* the aqueous cleavage of the Si-N bond of Si(NH2)2(OH)-NHSiH3 (a cluster model of silicon nitride) by HF, 3 further explicit waters, etchant at 1 mol/L, associative path: LC-ωPBE-D3(BJ)/SMD//B3LYP-D4 (remark: this method missed its lab check; in ωB97M-V/SMD it lies below a neighboring minimum, so is no barrier from that side) Gibbs energy of the second transition state relative to the separated reactants (H transfer, 25 °C) -11.4 kJ/mol, Gibbs energy of the fifth transition state relative to the separated reactants (H transfer, 25 °C) -28.3 kJ/mol, Gibbs energy of the seventh transition state relative to the separated reactants (Si-N breaks, 25 °C) -14.7 kJ/mol
* In-Ga-Zn oxide (amorphous, 2:1:1 metal atomic ratio), O atom (bonded to 1 In, 1 Ga and 1 Zn at 1.84 to 2.14 Å), quenched structure 3, no defects: r²SCAN with semicore states (remark: such values missed their lab check; a learned potential made the glass) quadrupole coupling C_Q of ¹⁷O -3.48 MHz
* the reaction cyclo[CH(O)CHCHCHCHCH]* → C6H6* + O* on Ru(0001): rev-vdW-DF2 (remark: this method missed its lab check) activation barrier from the adsorbed reactant 0.45 eV
* α-AlF3(01-12) with one added AlF3 unit, ligand transfer F* + Sn(acac)2 → acac* + SnF(acac), which hands acac to the added Al atom (originally bonded to 5 F), 1.92 nm² cell: r²SCAN+rVV10 Bader charge of the reacting Al atom at the transition state 2.65 e, Bader charge of the reacting F atom at the transition state -0.87 e, Bader charge of the reacting Sn atom at the transition state 1.49 e
* amorphous InGaZnO4, H atom (neighbours Zn at 1.58 Å (which has 4 O), Zn at 1.90 Å (4 O); nearest O at 2.32 and 2.70 Å) at an O vacancy holding one H (charge -1; as H on metal; the missing O was bonded to 1 In and 3 Zn; nearest metals In at 1.4 Å, Zn at 2.2 Å, Zn at 2.4 Å, Zn at 3.0 Å and In at 3.2 Å): r2SCAN (remark: such values missed their lab check, which had only other elements; a learned potential made the glass; metals trap two of the electrons, and in HSE06 such forms are almost never as stable as charge +1; includes a lasting rearrangement of the glass) quadrupole coupling C_Q of ²H 0.076 MHz, field-gradient asymmetry η 0.13
* Si(110), with one H on each top Si atom versus amorphous HfO2 with 6.7 OH per nm², initial uptake of MoO2Cl2 after the inhibitor butanethiol (100 Pa; a full layer wherever it stays), precursor pressure of 10 Pa: transition-state theory on HSE06-D3(BJ)//r²SCAN+rVV10 (no better than guessing on published processes) (remark: r2SCAN+rVV10 missed its lab check on sticking probabilities; first steps on ideal surfaces, not a film's selectivity; one patch of a glass that a learned potential made; the limits are for a further step that takes 1 s or no time; this approach missed its lab check on selectivity; uptake on H-terminated Si(110) is rough) lower limit of log10 of the uptake rate on H-terminated Si(110) over that on HfO2 (250 °C) -7.5, lower limit of log10 of the uptake rate on H-terminated Si(110) over that on HfO2 (400 °C) -6.7, upper limit of log10 of the uptake rate on H-terminated Si(110) over that on HfO2 (250 °C) -4.8, upper limit of log10 of the uptake rate on H-terminated Si(110) over that on HfO2 (400 °C) -3.7
* gaseous Si(OSiH3)⁻, triplet, anion of: (siloxo)silicon: PBE0-D3(BJ)//ωB97X-D3(BJ) (remark: the singlet is spin-contaminated, so the true gap is probably about twice this) electronic energy of the singlet relative to the triplet 0.20 eV
* O vacancy in W(110)/a-Al2O3/W(110) with Δn_O = +6.2 nm⁻², in a-Al2O3, 7.5 Å from the outermost atomic plane of the electrode at interface 1, coordinated by 3 Al, 8.8×10¹³ cm⁻²: HSE06 (remark: one site in one model) charge state at the electrode's Fermi level 2 e, shortest distance across the vacancy, Al-Al 3.32 Å
* W at the coincidence interface of Ru(0001) with O-terminated α-quartz SiO2(0001), one solute atom per 0.82 nm², matched at 13:4 surface cells, rotated by 13.9°, SiO2 strained by -0.9% and -0.9%: r2SCAN (remark: this method missed its lab check; an idealized interface, with no sites tried inside the SiO2; the fracture surfaces are metastable; the bare oxygen-rich face may have a lower form) Rice-Wang change in the work of separation per solute atom (negative if embrittling) (solute on the Ru fracture surface) 0.88 eV, change in the work of separation per area (solute on the Ru fracture surface) 0.17 J/m²
* a-Al2O3 (7.2 OH/nm²), reaction [C4H9O3P]H* + MoO2Cl2 → [C4H9O3P]MoOCl2(OH)* at a full inhibitor layer of butylphosphonic acid (bound by BuPO3H2 + OH* → PC4H10O3* + H2O; 5.4 per nm²), cell footprint 1.11 nm²: r²SCAN+rVV10 (remark: an unconfirmed saddle; one patch of a glass that a learned potential made; the reference layer relaxed to a lower form; the slab has a lower form) reacting H-O distance at the transition state (shorter of two) 1.16 Å, reacting H-O distance at the transition state (longer of two) 1.30 Å, reacting Mo-O distance at the transition state 2.17 Å
* Pd2Si [P-62m], randomly placed Pd atoms on Si sites, 12.2 per 100 lattice sites, or 37% of the Si sites: r²SCAN on PBEsol geometries (remark: the lattice partly rebuilt itself on relaxing; a cell changed shape, which a film might not allow) rough share of the projected density of states at the Fermi level (on Si) 6 %, rough share of the projected density of states at the Fermi level (on Pd) 94 %
* Ti(C2H5)F3 adsorbed on an aluminum-terminated γ-TiAl(110) slab: rev-vdW-DF2 longest Ti-F bond length within the adsorbate 2.05 Å